Calculated properties

| compound | case | method | remark | aluminum 2p3/2 core-electron binding energy shift (ΔCEBE) from the same level in the substrate [eV] | initial-state Al 2p3/2 chemical shift referenced to the substrate signal [eV] | final-state contribution to the Al 2p3/2 core-level shift relative to the substrate peak [eV] |
|---|---|---|---|---|---|---|
| clean (0001)-oriented α-Al2O3 surface | surface Al atom (bonded to H and 3 O; 0.5 Å above the adsorbate-free surface's top heavy atom) beside the adsorbed product of the step SiH3* → SiH2* + H* (earlier: SiH3(NiPr2) dissociates at its bond to NiPr2), adsorbed at an areal density of 0.73/nm² | r2SCAN ΔSCF on r2SCAN+rVV10 geometries | its lab check passed, but had no case like this; the product may have lower forms | -1.29 | -1.57 | 0.28 |